Task: estimate the r2SCAN result for Sc2CoCuSn2 [P3m1].
Answer: enthalpy of formation -0.50 eV/atom

Q: What does r2SCAN give for Mo2Si [I4/mcm]?
A: The lowest principal value of ρ_e-ph at 300 K from r2SCAN with any correction for spin-orbit interaction is 21.99 μΩ·cm.

Task: estimate the r2SCAN result for the (11-23) surface of Li2Sr2Mg15 [R-3m].
Answer: surface energy per unit area 0.73 J/m^2

Q: What does r2SCAN give for Ni5Zn2Sn [Cmmm]?
A: The enthalpy of formation is -0.14 eV/atom.

Task: estimate the Boltzmann equation in r²SCAN+rVV10 result for FeGa2Se4 [P-3m1] (remark: without scattering by spins).
Answer: maximum-to-minimum directional phonon thermal conductivity ratio at 300 K from vdW-corrected r²SCAN 5.33, worst-direction phonon thermal conductivity k_ph at 300 K (Boltzmann transport, r2SCAN) 0.93 W/m-K and BTE-calculated mean phonon thermal conductivity κ_ph at 300 K using the r²SCAN functional 3.63 W/m-K

Task: estimate the r2SCAN result for ScNb3C4 [C2/m].
Answer: magnetic moment 0.00 μ_B/atom

Q: What does r²SCAN+U give for murdochite-type Mg6MnO8?
A: The magnetic moment is 0.00 μ_B/atom.

Q: What does r2SCAN give for Y4BiS2(001) [Cmcm]?
A: The workfunction is 3.31 eV.

Task: estimate the r²SCAN+U result for Mg2NiO3 [C2/m].
Answer: thermal-conductivity-weighted median phonon mean free path Λ_50 at 300 K (Boltzmann transport, r2SCAN with Hubbard U) 87.4 nm and relative weight of four-phonon processes in the scattering of heat-conducting phonons at 300 K (r2SCAN+U Boltzmann transport) 5.2 %

Task: estimate the r2SCAN result for the (20-21) surface of V2AlC MAX phase [P63/mmc].
Answer: surface energy per unit area 2.44 J/m^2

Task: estimate the r2SCAN result for KSrBP2O8 [Cc].
Answer: enthalpy of formation -2.74 eV/atom

Q: What does derived from displacements and Berry phases for the dielectric response (r²SCAN+U) give for γ-LiFeO2 [I41/amd]?
A: The ω_min of the polar optical modes is 146 cm^-1.

Q: What does r2SCAN give for Co5Ru2Si [Pbam]?
A: The magnetic moment is 1.37 μ_B/atom.

Task: estimate the HSE06 result for RuAsTe [P21/c].
Answer: lattice contribution to the thermal conductivity at 300 K, maximum over all directions (Boltzmann transport, HSE06) 28.70 W/m-K

Q: What does r²SCAN+rVV10 give for Cs3BiO3 [P213]?
A: The enthalpy of formation is -1.55 eV/atom.

Task: estimate the r²SCAN, with independent particles result for μ-Mo6Co7.
Answer: thin-film extinction coefficient (k) at λ = 193 nm 2.59 and film refractive index at 193 nm 0.96